DFT results

compound & space group & system & theory & density of states within about 0.4 eV of the Fermi energy [states/eV per atom] & spin polarization near E_F [%] & net magnetic moment of the simulation cell (spin only) [Bohr magnetons] & largest local magnetic moment (spin contribution) [Bohr magnetons] \\
\hline
Ir3Co5 & I4/mmm & neutral Co-on-Ir antisite (Co_{Ir}) (next to 8 Co and 4 Ir), 32-site supercell & r2SCAN+rVV10 & 0.976 & -42.93 & 50.68 & 2.104 \\